Calculated properties

## Ir2 La2 Sn1 (P4/mbm)
r2SCAN+rVV10 results
V/N: 23.4 A^3/atom

## K4 O4 Si1 (P21/c)
r2SCAN+rVV10 results
incompressibility: 35 GPa

## Sr2Si5N8 (Pmn21)
r²SCAN results
theoretical band gap: 3.73 eV
measured: optical gap 4.4 eV (approximate, reflection spectrum)

## orthorhombic LaScO3, (100) face
r2SCAN+rVV10 results
surface formation energy: 1.46 J/m^2

## CdBeSe2 (I-42d)
r2SCAN+rVV10 results
formation enthalpy: -0.81 eV per atom

## Ba2 O3 Zn1 (C2/c)
r2SCAN+rVV10 results
incompressibility: 88 GPa

## In1 S3 Sb1 (Cmc21)
rev-vdW-DF2 results
magnetization M: 0.00 μB/atom

## Lu1 P1 Se1 (Pnma), (100) face
r²SCAN results
ionization energy: 6.03 eV